Calculations on benzotriazole adsorbed on bare Mo(110) (undissociated, 0.89 molecules/nm²) with r2SCAN+rVV10 yield a shortest bond length between an C atom of the adsorbate and an Mo atom of the surface of 2.19 Å, a shortest bond length between an N atom of the adsorbate and an Mo atom of the surface of 2.18 Å, a largest N-N bond length change upon adsorption of 0.151 Å, a largest C-C bond length change upon adsorption of 0.080 Å and a largest Δd(C-N) on adsorption of 0.077 Å. Calculations on the C2 adsorbate on the mixed molybdenum/nitrogen termination of beta-Mo2N(001) with rev-vdW-DF2 yield a closest C(ads)–Mo(surf) contact of 2.04 Å and an internal C-C bond length of the adsorbate of 1.32 Å.